With HSE06 on r²SCAN geometries, we obtain for an In atom (neighbours O at 2.10, 2.16, 2.17 and 2.36 Å; H at 1.85 Å; nearest metal Zn at 2.96 Å; 1.85 Å from the defect) at an O vacancy with one H 3.6 Å away (charge -1; as H on metal; the missing O was bonded to 3 In and 1 Zn; the metals nearest to the vacant site are In at 1.7 Å, In at 2.0 Å, In at 2.3 Å, In at 3.5 Å and In at 3.9 Å) in amorphous 10:1:1 indium-gallium-zinc oxide (remark: such values missed their lab check, which had only other elements; a learned potential made the glass; it may ionize in a larger cell; metals trap two of the electrons, and in HSE06 such forms are almost never as stable as charge +1) a C_Q(¹¹⁵In) of -139 MHz and an EFG tensor asymmetry of 0.68.
With r²SCAN with semicore states, we obtain for an In atom (bonded to 6 O at 2.09 to 2.42 Å) in In-Zn-O in the amorphous phase (In:Zn at. ratio 2:1) (defect-free, quenched sample 7) (remark: such values missed their lab check, which had only other elements; a learned potential made the glass) a C_Q(¹¹⁵In) of 236 MHz.